First-principles data

V4O7F5 (space group #1) by r2SCAN+U → density 3.40 g/cm³, energy above competing phases 6 meV/atom
Ni3V2O8 (space group Cmce), temperature: 300 by r2SCAN+U (remark: without scattering by spins) → lattice thermal conductivity in its best direction at 300 K by the Boltzmann equation in r2SCAN+U 13.94 W/(m K), mean lattice thermal conductivity with one isotope of each element at 300 K by the Boltzmann equation in r2SCAN+U 12.58 W/(m K), lattice thermal conductivity along a at 300 K by the Boltzmann equation in r2SCAN+U 12.93 W/(m K), lattice thermal conductivity along b at 300 K by the Boltzmann equation in r2SCAN+U 10.57 W/(m K), lattice thermal conductivity along c at 300 K by the Boltzmann equation in r2SCAN+U 13.94 W/(m K)
Fe2Co3Ge (space group #164), (0001) surface by r2SCAN → surface energy 2.2 J/m2
BiCuTe2 (space group Pnma) by r2SCAN+rVV10 → lowest optical vibration 18 cm⁻¹, highest vibration at Γ, with the longitudinal shift 178 cm⁻¹
Cd3Mn2Te5 (space group I-4m2) by r2SCAN → shear modulus 13 GPa, Young's modulus 36 GPa
CrTeBr (space group #59) by r2SCAN+rVV10 → density 5.44 g/cm³, energy above competing phases 27 meV/atom, cohesive energy 3.29 eV/atom, states at Fermi level 0.17 per eV per atom
Sc3Te2Se2 (space group C2/m) by the bands' velocities (r2SCAN, with PBEsol's spin-orbit correction) → plasma energy in r2SCAN, with any correction for spin-orbit coupling 2.80 eV
CuCdGaS3 (space group #20) by DD-r2SCANH with spin-orbit coupling → calculated band gap 2.0 eV